According to optB88-vdW, Ta4NbAu (space group Amm2) has a D(E) averaged from about 0.4 eV below to about 0.4 eV above EF of 0.889 states/eV per atom. According to r²SCAN, Cs3AgO (space group P63/mmc) has a formation energy from the elements of -0.69 eV/atom.